AlRu$_3$Sb$_4$ in Pm was studied in r²SCAN+rVV10, where its formation energy per atom equals -0.09 eV atom⁻¹. Within DFT (r2SCAN), In$_3$N$_2$Sr$_2$ in Cmcm is found to have a formation energy per atom of -0.53 eV atom⁻¹. FFeO$_3$Ti in Pc was studied in r²SCAN+U, where its formation energy per atom equals -2.69 eV atom⁻¹. Cu$_5$S$_4$Se in C2/m was studied in r²SCAN+rVV10, where its formation energy per atom equals -0.27 eV atom⁻¹. Within DFT (r2SCAN), Sn(PO4)Cl in C2/c is found to have a formation energy per atom of -1.96 eV atom⁻¹. Within r²SCAN+rVV10, FeSe$_3$Sn in P-1 is found to have a formation energy per atom of -0.39 eV atom⁻¹. Ba2NiRuTe6 in P-1 was studied in DFT (r2SCAN), where its formation energy per atom equals -0.90 eV atom⁻¹. Within DFT (r2SCAN), NbAs2 in C2/m is found to have a formation energy per atom of -0.61 eV atom⁻¹. Within DFT (r2SCAN), Co$_3$Mo$_2$Si in P6$_3$/mmc is found to have a formation energy per atom of -0.18 eV atom⁻¹. Ga2Te5 in I4/m was studied in r²SCAN+rVV10, where its formation energy per atom equals -0.29 eV atom⁻¹. Within r²SCAN+rVV10, AsSbSnZn in R3m is found to have a formation energy per atom of -0.08 eV atom⁻¹. Bi$_2$IrO$_7$ in P1 was studied in r²SCAN+rVV10, where its formation energy per atom equals -0.88 eV atom⁻¹. Within DFT (r2SCAN), NiW$_3$ in P2$_1$/m is found to have a formation energy per atom of 0.02 eV atom⁻¹. Within DFT (r2SCAN), Zr3Nb2Sn2As in P4/mmm is found to have a formation energy per atom of -0.65 eV atom⁻¹. InS$_4$Ti$_2$ in Fd-3m was studied in DFT (r2SCAN), where its formation energy per atom equals -1.30 eV atom⁻¹. Ge$_2$Sn$_3$ in P-3 was studied in DFT (r2SCAN), where its formation energy per atom equals 0.05 eV atom⁻¹. Within r²SCAN+U, MoO$_7$Ta$_2$ in Cm is found to have a formation energy per atom of -2.79 eV atom⁻¹. Within DFT (r2SCAN), GaIn$_2$Mg in Cmc2$_1$ is found to have a formation energy per atom of -0.04 eV atom⁻¹. Ba4MgZnIr2O12 in P21/m was studied in DFT (r2SCAN), where its formation energy per atom equals -2.13 eV atom⁻¹. Within r²SCAN+rVV10, La2TiWS6 in P4/mcc is found to have a formation energy per atom of -1.64 eV atom⁻¹. Br$_3$Mg$_2$PSn in P2$_1$/m was studied in r²SCAN+rVV10, where its formation energy per atom equals -1.12 eV atom⁻¹. KCuCl3 in P42/mbc was studied in r²SCAN+U, where its formation energy per atom equals -1.33 eV atom⁻¹. As measured, KCuCl3 (P21/c) has a formation enthalpy of -667 kJ/mol (single crystal, 298.15 K). Within r²SCAN+U, hafnium oxide in Pbcn is found to have a formation energy per atom of -3.87 eV atom⁻¹. In the lab, HfO2 (phase not stated) shows a formation enthalpy of -1094 kJ/mol. Within revTPSS, TcW$_4$ in I4/m is found to have a formation energy per atom of 0.04 eV atom⁻¹. Within r²SCAN+rVV10, ScCoBi7 in P3m1 is found to have a formation energy per atom of -0.10 eV atom⁻¹. Within r²SCAN+U, Mg$_7$Mn$_7$Ni$_2$O$_{16}$ in P-42m is found to have a formation energy per atom of -2.33 eV atom⁻¹. Within r²SCAN+rVV10, magnesium telluride in P6$_3$/mmc is found to have a formation energy per atom of -1.00 eV atom⁻¹. When MgTe (wurtzite (B4), P63mc) is measured, the formation enthalpy is -208 kJ/mol (298 K). AsSbSe$_4$ in P1 was studied in r²SCAN+rVV10, where its formation energy per atom equals -0.14 eV atom⁻¹. Within r²SCAN+U, GeNiO$_5$Pt in P-3 is found to have a formation energy per atom of -1.25 eV atom⁻¹. cubic In3AlBi4 in P-43m, No. 215 was studied in r²SCAN+rVV10, where its formation energy per atom equals -0.02 eV atom⁻¹. Within DFT (r2SCAN), CdLu$_2$S$_4$ in I-42d is found to have a formation energy per atom of -1.84 eV atom⁻¹. Hf$_4$PtSi$_5$ in C2/m was studied in DFT (r2SCAN), where its formation energy per atom equals -0.73 eV atom⁻¹.